DFT results

Formula & Space group & Case & Method & Remark & Result \\
\hline
Al$_6$Co$_5$Mn (100) & Cmmm & - & PET-MAD, on structures that it relaxed and DFT didn't & on (100), with the saddle 0.15 eV below the gas & dissociative adsorption barrier of gas-phase NH$_3$ (MLIP, on MLIP-relaxed structures) 0.00 eV \\
2H delafossite AlCuO$_2$ (10-10) & - & - & PET-MAD, on structures that it relaxed and DFT didn't & on (10−10), N next to Cu, H to O & dissociative adsorption barrier of gas-phase NH$_3$ (MLIP, on MLIP-relaxed structures) 1.26 eV; activation energy for NH$_3$* dissociation (ML potential energies and geometries) 2.23 eV; NH$_3$ dissociation TS energy from a machine-learning potential on structures it optimized 1.26 eV; dissociative adsorption energy of NH$_3$ with fragments on neighboring sites, relaxed and evaluated with a machine-learned potential 0.63 eV \\
Co2VAl & Fm-3m & (110) surface & PET-MAD, on structures that it relaxed and DFT didn't & on (110), N next to V, H to Co and V & dissociative adsorption barrier of gas-phase NH$_3$ (MLIP, on MLIP-relaxed structures) 0.26 eV; activation energy for NH$_3$* dissociation (ML potential energies and geometries) 1.08 eV; NH$_3$ dissociation TS energy from a machine-learning potential on structures it optimized 0.262 eV \\